{"compound": "Hf2CoNi3Si4(010)", "space_group": "Cm", "system": "film thickness 3.7 Å", "method": "GGA-PBEsol", "remark": "doubtful: the cells may differ in a second way, such as a distortion that only some of them made, so their differences needn't come from the stated change", "work function Φ [eV]": 4.5}
{"compound": "MgTaN2(110)", "space_group": "P4/mmm", "system": "film thickness 8.7 Å", "method": "r2SCAN meta-GGA", "remark": "doubtful", "work function Φ [eV]": 2.6}